At the GGA-PBEsol level, Al$_2$FeY in Cmcm, no. 63 shows a volume of 17.4 Å³ per atom. According to r²SCAN, ordered GaAs$_{0.8}$Sb$_{0.2}$ in R3m, no. 160 (under an applied pressure of 3 GPa) has a lowest optical phonon at the zone centre (negative if imaginary) of 39.38 cm⁻¹. At the HSE level, AuScO$_2$ in P6$_3$/mmc, no. 194 (+0.5% (0001) biaxial strain) shows a theoretical band gap of 3.01 eV. At the GGA-PBEsol level, TiAl3-type Pt$_3$Ta shows an elastic Debye temperature of 330.1 K.